DFT results

Sc2Pd4CuSn (space group R-3m) / r²SCAN / ε2 at 3 eV excluding the intraband (Drude) term: 11 / ε2 at 5 eV excluding the intraband (Drude) term: 7.0
Zr3PdPt2Zn2In (space group Amm2) / r²SCAN (remark: metallic, and in good metals electrons carry most of the heat) / Pugh ratio (K/G): 2.80 / longitudinal sound velocity vL: 4.60 km/s / transverse elastic wave velocity vt: 2.27 km/s / mean sound velocity vm: 2.54 km/s / Debye characteristic temperature: 289 K / minimum lattice thermal conductivity: 0.74 W/(m K)
Pt2TiSi (space group Cmcm) / r²SCAN / unscreened Drude plasma frequency ħω_p: 3.35 eV / minimum unscreened plasma energy over polarizations: 2.63 eV / ħω of the lowest plasmon: 19.65 eV / solar-weighted absorptance of an optically thick sample: 46 % / light transmittance τv of a 10 nm layer: 16 % / hyperbolic spectral bandwidth Δ(ħω): 0.00 eV
Ag2Zn2Sn (space group P4/mbm) / r²SCAN / resistivity × MFP, worst axis: 10.8 ×10⁻¹⁶ Ω m²
ScNb2Ge2 (space group P4/mbm) / r²SCAN / V/N: 17.3 Å³/atom
Sr2LaNi9 (space group R-3m) / r²SCAN / resistivity × MFP, worst axis: 24.0 ×10⁻¹⁶ Ω m² / current spin polarisation P: -3 %
HgRh2S4 (space group Fd-3m) / r²SCAN / calculated minimum direct band gap with spin-orbit coupling: 0.91 eV
Mn2Ge (space group P-62m) / r²SCAN / shear modulus: 63.3 GPa / E-modulus: 162 GPa / Poisson's ratio: 0.28 / theoretical density: 7.16 g/cm³ / inverse volume compressibility: 122 GPa / universal elastic anisotropy (AU): 1.4
CsNaHg2Br6 (space group R-3) / r2SCAN+rVV10 / EFG Vzz (Cs): -6.49 ×10²¹ V/m² / asymmetry parameter of the electric field gradient at Cs: 0.00 / magnitude of e²qQ/h at the Cs site: 0.539 MHz / highest pure quadrupole resonance frequency of cesium: 0.115 MHz / EFG Vzz (Na): 0.047 ×10²¹ V/m² / asymmetry parameter of the electric field gradient at Na: 0.00
Sc4SiN3 (space group P6_3/mmc) / r²SCAN / average net Bader charge per Sc atom: 1.76 e / average net Bader charge per Si atom: -1.27 e / average net Bader charge per N atom: -1.92 e
CoU2O6 (space group P321) / r2SCAN+U / mean Co Bader volume: 9.1 Å3 / mean U Bader volume: 15.5 Å3 / mean O Bader volume: 13.5 Å3
KMnNpO6 (space group P312) / r²SCAN / nearest-neighbour Mn–O distance: 1.90 Å / nearest-neighbour Np–O distance: 2.01 Å / nearest-neighbour K–O distance: 2.74 Å
RbCdVCl6 (space group C2) / r2SCAN+U+rVV10 / Weiss temperature: -3.5 K
Hf2CoSb (space group P2_1/m) / r²SCAN / largest on-site spin moment (sphere-integrated): 0.89 μB
AgHg2InSe4 (space group Cm) / r2SCAN+rVV10 / EFG Vzz (Ag): 6.98 ×10²¹ V/m² / asymmetry parameter of the electric field gradient at Ag: 0.19 / EFG Vzz (In): -8.77 ×10²¹ V/m² / asymmetry parameter of the electric field gradient at In: 0.17 / magnitude of e²qQ/h at the In site: 164 MHz / highest pure quadrupole resonance frequency of indium: 27.2 MHz
CaAl2Se2S2 (space group Cccm) / r2SCAN + SOC / energy separation of the spin-split valence bands: 0.00 meV / linear-in-k valence-band spin-splitting parameter: 0.00 eV Å / energy separation of the spin-split conduction bands: 0.00 meV / conduction-band spin-splitting coefficient α: 0.00 eV Å